First-principles data

With rev-vdW-DF2, we obtain for TaWSe4 (P-6m2) a volume of 21.3 Å³ per atom.

With PET-OMat-S (machine-learned potential), we obtain for ordered CaMgAsI0.5Br0.5 (Pmm2) ((1+1) SL) a volume of 35.4 Å³ per atom.